Formula  Space group  Case  Theory  Remark  Ga 2p binding energy shift relative to defect-free bulk in the initial-state approximation (single atom 1.1 Å from the defect centre) [eV]  Ga 2p binding energy shift relative to defect-free bulk in the initial-state approximation (single atom 1.9 Å from the defect centre) [eV]  Ga 2p binding energy shift relative to defect-free bulk in the initial-state approximation (single atom 2.7 Å from the defect centre) [eV]  Ga 2p binding energy shift relative to defect-free bulk in the initial-state approximation (single atom 3.4 Å from the defect centre) [eV]  Ga 2p binding energy shift relative to defect-free bulk in the initial-state approximation (single atom 3.5 Å from the defect centre) [eV]  Ga 2p binding energy shift relative to defect-free bulk in the initial-state approximation (single atom 3.6 Å from the defect centre) [eV]
zinc blende gallium arsenide  F-43m  O-for-As substitution paired with a Ga-on-As antisite (OAs–GaAs), in the q = +1 charge state  r2SCAN  such values missed their lab check, which had only other elements; the ground state's spin is unsure; one k-point can split like atoms by about 0.3 eV  0.20  -0.36  0.71  0.26  -0.41  0.83